Calculated properties

According to PET-OMat-S (machine-learned potential), a copper-for-manganese substitution (CuMn) in TaMnB₄ (tantalum manganese boride) [P6/mmm] (substituted fraction x = 1/8) has a ΔE_sub of 2.27 eV.

At the r²SCAN level, a (1 1 0) slab of Fe₄CoSi (iron cobalt silicide) [P4/mmm] (7.9 Å thick film) shows a surface formation energy of 2.08 J m⁻².